{"formula": "adsorbate-free Cu(111)", "case": "Cu atom (in C10H14CuO4; bonded to 2 O and C, and to 3 Cu of the surface) of the adsorbed product of the step Cu(acac)2 → Cu(acac)* + acac*, adsorbed at an areal density of 1.14/nm²", "xc": "PBEsol ΔSCF on r2SCAN+rVV10 geometries", "remark": "its lab check passed, but had no case like this; the product may have lower forms; less sure for a transition metal in a compound", "BE(Cu 2p3/2) relative to the Fermi edge with single-line experimental calibration [eV]": 931.90, "Cu 2p3/2 binding energy shift relative to the substrate peak [eV]": -0.91}